Simulation summary

SnSi5C4Ge2 in P3m1, No. 156, uniaxially strained by +1.2% along [1-100] | PBE (remark: doubtful) | E(ε) − E(0): 0.823 meV per atom
Hf2TiCN2 in Imm2 | PET-OMat-S (machine-learned potential) | V/N: 11 Å^3/atom
Mg3SSe2 in Imm2, No. 44 | PBEsol | V/N: 25 Å^3/atom
SiGe in Pmm2, No. 25, +3% equibiaxial strain in (001), other strain components zero | PBE (remark: doubtful: the gap is so narrow that the bands may be inverted) | CBM effective mass: 0.10 m_e
intermetallic CoCu2Ag3In6 in P2/m, No. 10 | PBE | calculated VBM–CBM gap: 0.0 eV
tantalum tungsten sulfide (TaWS4) in P-3m1, No. 164, -1.2% (0001) biaxial strain | PBE+D3(BJ) | ε⊥ (normal to the (0001) plane): 0.313 %
PtNi3SiGe3 in Pm | PBEsol | unit cell dimension a: 5.362 angstrom | unit cell dimension b: 3.476 angstrom | c-axis lattice parameter: 5.821 angstrom | D_calc: 9.447 g/cm³ | average nearest-neighbor distance: 2.342 angstrom | conventional unit-cell parameter β: 90.03 °
PdTa2S4Se2, two-dimensional (2D) nanosheet | PBEsol | density of states N(E) averaged over approximately EF ± 0.2 eV: 0.162 states/eV per atom